formula & symmetry & case & theory & remark & result \\
\hline
elementary step Ir(CH$_{2}$CHCH$_{2}$)$_{3}$* → Ir(CH$_{2}$CHCH$_{2}$)$_{2}$(CH$_{2}$CHCH)* + H* on CH$_{2}$CHCH$_{2}$-covered Ir(111) with 1.9 preadsorbed CH$_{2}$CHCH$_{2}$ per nm² & - & 1.61 nm² cell & optB88-vdW//rev-vdW-DF2 & the same calculation in rev-vdW-DF2 missed its lab check on clean surfaces' barriers; the clean surface was searched harder than the layer; it binds differently on the clean surface & transition-state energy relative to that on the clean surface, both referenced to the gas phase 0.75 eV \\
elementary step MoOF$_{4}$* → MoOF$_{3}$* + F* on CH$_{3}$-covered Mo(110) with 7.1 preadsorbed CH$_{3}$ per nm² & - & 1.12 nm² cell & harmonic transition-state theory on optB88-vdW//rev-vdW-DF2 & the same calculation in rev-vdW-DF2 missed its lab check on clean surfaces' barriers; the layer rearranges into a higher form than its reference, and a lower one may exist; the barrier may be too high, as the path starts above the reactants' lowest state; may be too fast, as any rise to the separated fragments isn't counted & 200 °C forward rate constant, log10(k/s⁻¹) 8.8; 300 °C forward rate constant, log10(k/s⁻¹) 9.5; 400 °C forward rate constant, log10(k/s⁻¹) 10.0 \\
HfZrO4 & Pc & Ta on Hf's site next to interstitial H, polar orthorhombic phase, Hf and Zr in alternate (001) planes, charge -1, spin 1/2, about C1 symmetry, nucleus: Ta with 1 H at 1.82 Å and 7 O at 2.01 to 2.75 Å, part of the defect and with the most spin & PBEsol on HSE06 geometries & transition-metal guests' couplings missed their lab check; the orbital term is left out, and may be large; the isotropic part lacks core polarization & anisotropic hf constant b(¹⁸¹Ta) (defined by A∥ = a + 2b) 50.6 MHz \\
the gas-phase dissociation MoF5(hmds) → MoF4(hmds) + F & - & hmds: bis(trimethylsilyl)amido & B2GP-PLYP-D3(BJ)//ωB97X-D3(BJ) & not checked against measurements & energy required to break the bond at T = 0 K 3.44 eV \\
H$_{2}$S/zb-ZnS(110) (one molecule per top-layer Zn, 1/3 dissociated into SH and H) & - & band of the bend of SH bonded to Zn (mixed with the bend of SH bonded to three Zn; one mode per cell), 1.2 nm² cell & r2SCAN+rVV10 & not checked against measurements & IR band intensity per simulation cell (electric field along the surface normal) 4.9 km/mol \\
otherwise hydrogen-saturated 2×1 silicon (001) surface & - & band of the symmetric C-H stretch of CH3 bonded to Si (one mode per cell) at the reacting site after the step SiH3CH3(g) → SiH3* + CH3* (at the two atoms of one dimer (bare Si and bare Ge)), 2.4 nm² cell & rev-vdW-DF2 & not checked against measurements; the product may have lower forms & IR band intensity per simulation cell (electric field along the surface normal) 2.0 km/mol \\
clean Rh(111) surface after uptake of 12.1 S atoms/nm² & - & 0.75 nm² cell & r2SCAN+rVV10 & a rebuilt layer, which a real surface needn't reach; r2SCAN+rVV10's magnetism here may be an artefact & number of broken back bonds per cell 9 \\
α-cristobalite SiO$_{2}$(101) surface with 4.9 single silanol groups per nm² & - & loss peak (mostly the O-H stretch of OH bonded to Hf and Si) in the infrared difference spectrum (after less before, reacting groups only, field normal to the surface, 20 cm-1 line width) of the step Hf-O-H* + InMe3 → Hf-O-InMe2* + CH4 (earlier: HfCl4 binds at O-H and loses Cl as HCl, then H2O replaces the grafted group's Cl with OH, releasing HCl (three times)), 1.6 nm² cell & r2SCAN+rVV10 & such values missed their lab check in r2SCAN+rVV10; the product may have lower forms & wave number (harmonic) 3693 1/cm \\
amorphous indium gallium zinc oxide with an atomic ratio of In:Ga:Zn = 4:2:3 & - & In atom (neighbours O at 2.09, 2.10, 2.11, 2.13 and 2.21 Å; nearest metal Zn at 2.97 Å; 5.12 Å from the defect) at an O vacancy holding one H (charge 0; as H on metal; the missing O was bonded to 1 In, 1 Ga and 2 Zn; nearest metals Zn at 1.8 Å, Ga at 1.9 Å, Zn at 2.1 Å, In at 2.6 Å and Zn at 3.3 Å) & r²SCAN & not checked against measurements; a learned potential made the glass; it may ionize in a larger cell; this method's Ga and In couplings were 30 to 70% too small in two measured radicals; the isotropic part lacks core polarization; this form is never the stable one in HSE06 & ¹¹⁵In Fermi contact hyperfine coupling 244 MHz; weakest principal hyperfine coupling to the indium-115 nucleus 242 MHz; A$_{mid}$(¹¹⁵In) (hyperfine principal value of intermediate magnitude) 243 MHz; largest-magnitude eigenvalue of the In-115 hyperfine matrix 248 MHz \\
equilibrium [In(C$_{3}$H$_{2}$O$_{4}$)$_{2}$(H$_{2}$O)$_{2}$]⁻ + C$_{3}$H$_{2}$O$_{4}$²⁻ ⇌ [In(C$_{3}$H$_{2}$O$_{4}$)$_{3}$]³⁻ + 2 H$_{2}$O in aqueous solution & - & ligand, in any protonation state: malonate & ωB97M-V/SMD//B3LYP-D4 with no outer waters & this method missed its lab check; the method's mean absolute error on like measurements is 9.3 log units; a structure keeps a stray imaginary mode & log₁₀ K$_{bind}$ (25 °C) 11.9; standard free energy of reaction (ΔG°_r, 25 °C) -67.8 kJ mol⁻¹ \\
Ni impurity at the Σ5 (310)[001] symmetric tilt grain boundary in face-centered cubic Al & - & one solute atom per 1.01 nm² & r²SCAN & only its sign was checked against measurements; may depend on the cell's size & effect of solute on work of separation, per solute atom, Rice-Wang (positive = cohesion-enhancing, negative = embrittling), without solute rearrangement to other surface sites 0.82 eV; segregation-induced change in ideal work of fracture per unit area, solute staying at its as-cleaved site 0.13 J/m^2 \\
monoclinic HfO2 & P21/c & F on O's site next to Y on Hf's site, charge -1, spin 1/2, on the O site with 3 Hf at a mean 2.08 Å, about C1 symmetry, nucleus: Y with 6 O at 2.15 to 2.33 Å and 1 F at 2.24 Å, part of the defect, 4.22 Å from the atom with the most spin & r2SCAN on HSE06 geometries & hardly checked against measurements for such a metal; the isotropic part lacks core polarization & ⁸⁹Y Fermi contact coupling a$_{iso}$ 0.08 MHz; ⁸⁹Y dipolar hyperfine coupling constant T (A∥ = A$_{iso}$ + 2T) 0.03 MHz \\
amorphous In-Zn oxide (In:Zn = 1:1) & - & O atom (of those within 4 Å) whose 1s level changes most at an O vacancy (charge +2) & LAK with a full core hole on r2SCAN geometries & such values missed their lab check; a learned potential made the glass; some sites aren't minima in HSE06; some sites include a lasting rearrangement of the glass & shift of the intensity-weighted mean energy of the oxygen K-edge absorption from the same atom's defect-free value, averaged across the 8 sites where the absorber is bound to 3 In and 1 Zn -0.14 eV; shift of the intensity-weighted mean energy of the oxygen K-edge absorption from the same atom's defect-free value, averaged across the 6 sites where the absorber is bound to 1 In and 3 Zn -0.02 eV \\
monoclinic ZrO2 & P21/c & Cl on O's site next to La on Zr's site, charge -1, spin 1/2, on the O site with 3 Zr at a mean 2.09 Å, about C1 symmetry, nucleus: Zr with 6 O at 2.05 to 2.30 Å and 1 Cl at 2.49 Å, with the most spin & HSE & - & ∫(ρ↑ − ρ↓) dV over the atom's Voronoi cell 0.400 electrons; local s-channel spin population (PAW-sphere projection) 0.032 electrons; integrated d spin density inside the atomic PAW sphere 0.294 electrons; f component of the site's PAW-sphere spin magnetisation 0.001 electrons \\
rock salt MgO & - & B-Na pair ($\mathrm{B_{Mg}}$–$\mathrm{Na_{Mg}}$), charge +1, spin 1/2, about C1 symmetry, nucleus: Mg with 6 O at 2.05 to 2.15 Å, 2.15 Å from the atom with the most spin & HSE & the isotropic part lacks core polarization & isotropic hyperfine constant a(²⁵Mg) 1.96 MHz; ²⁵Mg axial hyperfine parameter b (A∥ = a + 2b) -0.27 MHz \\
Mn-for-Si substitution at the Si-terminated CoSi$_{2}$(111)/Ta-terminated TaN(0001) (WC-type) CSL interface & - & most stable site, one solute atom per 0.86 nm², matched at 7:12 surface cells, rotated by 10.9°, TaN strained by -2.2% and -2.2% & r²SCAN & an idealized interface, with no sites tried inside the TaN & closest Mn-Co separation at the solute atom 2.38 Å; closest Mn-Si separation at the solute atom 2.57 Å; Bader charge of solute Mn 0.70 e; Hirshfeld-projected local moment on the Mn impurity atom 3.39 μ_B; V$_{Vor}$(Mn solute) 14.0 Å³ \\
Ge & Fd$\bar{3}$m, No. 227 & periodically ordered alloy containing 1 Zn_Ge per 16 Ge lattice sites, neutral Ge15Zn cell of symmetry F-43m, in shear on (111) along [11-2], other stresses relaxed & r²SCAN & - & bond distance r_Ge–Zn (bond with the largest elongation, shear strain 17.5%) 2.438 Å; bond distance r_Ge–Zn (bond with the largest elongation, shear strain 21%) 2.455 Å; bond distance r_Ge–Zn (bond with the largest elongation, shear strain 24.5%) 2.470 Å; bond distance r_Ge–Zn (bond with the largest elongation, shear strain 28%) 2.488 Å; bond distance r_Ge–Zn (bond with the largest elongation, shear strain 31.5%) 2.510 Å; bond distance r_Ge–Zn (bond with the largest elongation, shear strain 35%) 2.537 Å \\
theta-Al$_{2}$O$_{3}$ & - & migration of the Mn interstitial, path: the lowest for long-range travel along one line, charge +2 & r²SCAN & a rival form or path lies close; the supercell may bias an open shell's anisotropy; not checked against measurements & migration energy E$_{m}$ at ΔV/V$_{0}$ = -1.5% (hydrostatic) 0.900 eV; migration energy E$_{m}$ at ΔV/V$_{0}$ = +1.5% (hydrostatic) 0.861 eV; diffusion barrier at +2% equibiaxial strain in the (001) plane 0.761 eV; migration barrier E$_{m}$, uniaxially stressed along [100] to -1% strain 0.886 eV; migration barrier E$_{m}$, uniaxially stressed along [100] to +1% strain 0.876 eV \\
SrTiO$_{3}$(001) (tetragonal, SrO-terminated), starting from the bare surface, with 2.5 O per square nanometre exchanged for 2 Br apiece & - & reaction O(surface) + 2 HBr(g) → 2 Br(surface) + H2O(g), 1.21 nm² cell & RPBE//r2SCAN+rVV10 & not checked against measurements; a rebuilt layer, which a real surface needn't reach & average reaction energy from zero to this coverage -2.87 eV; mean differential reaction energy over the coverage step from 0.8 per nm² to this coverage -2.52 eV \\
the reaction SiH(CH3)3* → SiH(CH3)2* + CH3* on Ru(0001) precovered with 5.9 CH3 per nm² & - & 1.02 nm² cell & rev-vdW-DF2 & this method missed its lab check on clean surfaces' barriers; any barrier to entering the layer is left out; only an estimate, as no saddle converged & apparent activation energy relative to the gas-phase reactant 0.12 eV \\
HfSiO4 & I41/amd & La on Hf's site next to interstitial H, charge 0 & r²SCAN & - & Bader charge of one O atom 1.3 Å from the defect center -1.49 e; Bader charge of one O atom 1.9 Å from the defect center -1.50 e; Bader charge of one Si atom 2.2 Å from the defect center 3.19 e; mean QTAIM charge q(O) of 2 atoms 2.3 Å from the centre of the defect -1.50 e; Bader charge of one Si atom 2.9 Å from the defect center 3.18 e; Bader charge of one O atom 2.9 Å from the defect center -1.50 e \\
amorphous InGaZnO$_{4}$ with 6.9 OH groups/nm² & - & surface O atom (bonded to Ga, and to W of the adsorbate; 0.6 Å below the adsorbate-free surface's top heavy atom) beside the adsorbed product of the step O-W(NtBu)2(NMe2)* + H2O → O-W(NtBu)2(OH)* + HNMe2 (earlier: W(NtBu)2(NMe2)2 binds at O-H and loses NMe2 as HNMe2), coverage 0.86 per nm² & HSE06 ΔSCF on r2SCAN+rVV10 geometries & its lab check passed, but had no case like this; one small patch, and a learned potential made the glass; the surface is metastable, as it has a lower form; the product may have lower forms & binding energy E$_{b}$ of the oxygen 1s level with respect to the vacuum level of the surface without adsorbates (calibrated to one measured line) 535.48 eV; O 1s binding energy shift relative to the substrate peak 0.95 eV \\
In-Zn-O in the amorphous phase (In:Zn at. ratio 1:2) & - & Zn atom (bonded to 4 O; 2.97 Å from the defect) at interstitial H (charge +1; as a hydroxyl; nearest metals Zn at 2.5 Å, Zn at 2.6 Å, Zn at 2.6 Å, Zn at 2.7 Å and Zn at 2.9 Å) & r²SCAN & not checked against measurements; a learned potential made the glass; without the cell's charged background, about 0.2 eV higher per unit of positive charge; with the core hole its sign may differ & initial-state Zn 1s binding energy relative to the average for zinc in the defect-free film -0.01 eV; initial-state Zn 1s core-level shift (CLS) from the same atom's binding energy in the pristine structure 0.01 eV \\
InAlP2 (P-4m2) with Cd on 12.5% of the In sites (1.4×10²¹ cm⁻³) & - & ordered alloy, periodic array of neutral dopants, at the undoped r2SCAN lattice, no spin-orbit coupling & HSE06 on r2SCAN geometries & this method missed its lab check & calculated dopant-induced band-gap change ΔE$_{g}$ between host-derived band edges -0.074 eV \\
hexagonal Co & P6$_{3}$/mmc, No. 194 & under a constant hydrostatic pressure of 8 GPa, in tension along [0001], other stresses relaxed, stress and strain counted from the hydrostatic state & GGA-PBEsol & past the first instability in PBEsol & shortest Co–Co bond length at peak stress among bonds present in the unstrained crystal 2.35 Å; maximum Co-Co distance at maximum stress among pairs that are neighbors at zero strain 2.85 Å \\
pristine Cu(100) & - & surface Cu atom (bonded to H and 8 Cu, and to Si of the adsorbate; 0.1 Å above the adsorbate-free surface's top heavy atom; one of 4 alike) beside reacted Si2H6 (split into 2 × SiH3 (on Cu)), coverage 0.99 per nm² & r2SCAN+rVV10 & other products may be lower & Cu–H bond length 1.68 Å; d$_{min}$(Cu–Cu) 2.46 Å; upper end of the Cu–Cu bond-length range 2.72 Å; d(Cu–Si_ads) 2.39 Å \\
β-Ga2O3 & C2/m & Li on Ga's site next to Si on Ga's site, charge -1, at a 4-fold site of Ga and a 6-fold site of Ga, C1 symmetry, local vibrational mode: the highest of 4, mainly a stretch of O-Si & RPBE at r2SCAN's lattice & its lab check passed, but had no case like this & wave number within the harmonic approximation 950 1/cm \\
O vacancy occupied by a single H atom in amorphous In-Sn-Zn-O (In:Sn:Zn = 4:1:1) & - & - & DD-PBE0 & a learned potential made the glass; not checked against measurements; leaves out levels buried in the valence band; some of its traps are shallow in r2SCAN, and may ionise in a larger cell & site-to-site standard deviation of the filled Kohn-Sham defect level, q = -1 0.61 eV \\
In-Zn-O in the amorphous phase (In:Zn at. ratio 2:1) & - & O atom (bonded to 3 In; 2.13 Å from the defect) at an O vacancy holding one H (charge -1; as H on metal; the missing O was bonded to 4 In; nearest metals In at 2.0 Å, In at 2.2 Å, In at 2.3 Å, In at 2.6 Å and Zn at 3.5 Å) & HSE06 on r2SCAN geometries & such values missed their lab check; a learned potential made the glass; it may ionize in a larger cell; metals trap two of the electrons, and in HSE06 such forms are almost never as stable as charge +1 & ¹⁷O NMR quadrupolar coupling parameter C_Q 4.85 MHz \\
bare AlN(10-10) & - & C atom (bonded to O and W, and to N of the surface; C-O 1.29 Å, C-W 2.20 Å, C-surface N 1.44 Å) of intact adsorbed W(CO)6, coverage 1.08 per nm² & r2SCAN on r2SCAN+rVV10 geometries & at best metastable, as a reacted form is lower; a bond of the surface opens & Bader atomic charge q(C) in the electronic ground state 0.92 e \\
(0001) surface of β-Si$_{3}$N$_{4}$ with NH$_{2}$ and NH coverages of 6.0 and 6.0 nm⁻² & - & Cl atom (in BClH3N2; bonded to B; accepting an H bond from N) of the adsorbed product of the step N-BCl2* + N2H4 → N-BCl(NHNH2)* + HCl (earlier: BCl3 binds at N-H and loses Cl as HCl), coverage 0.67 per nm² & r2SCAN on r2SCAN+rVV10 geometries & the product may have lower forms & Bader atomic charge q(Cl) in the electronic ground state -0.75 e; net Bader charge of the core-ionized chlorine atom, core-hole charge included 0.02 e; increase in the adsorbate's Bader electron population with the core hole (an overestimate of the charge transfer) 0.17 \\
cuprite (Cu$_{2}$O) & - & Zn-H pair ($\mathrm{Zn_{Cu}}$–$\mathrm{H_{i}}$), in its lowest form at each charge & HSE & not checked against measurements & relaxation volume ΔV$_{rel}$ of the +1 charge state, Fermi energy at the valence band edge 5.2 Å³; charge-state +1 relaxation volume, Fermi level pinned to the conduction band edge 9.0 Å³ \\